Computed values

1. ZnO (space group P63mc), WZ, (10-10)[-12-10] shear loading, other σij = 0: RPBE (remark: not checked against measurements) engineering shear strain at peak shear stress 26.2 %
2. Cu (space group Fm-3m), in shear on (001) along [100], other stresses relaxed: RPBE (remark: not checked against measurements) engineering shear strain at peak shear stress 11.3 %
3. SiO2 (space group P3121), α-quartz structure, in shear on (0001) along [-12-10], other stresses relaxed: r2SCAN (remark: not checked against measurements; the functionals may not fail in the same way; the indices depend on the axes' setting, which may be turned 180° about c from the usual one; in r2SCAN an instability sets in before the peak; the crystal gives way abruptly) engineering shear strain at peak shear stress 14.4 %
4. Fe (space group Im-3m), in shear on (112) along [-1-11], other stresses relaxed: RPBE (remark: not checked against measurements; functionals differ widely for this metal) engineering shear strain at peak shear stress 14 %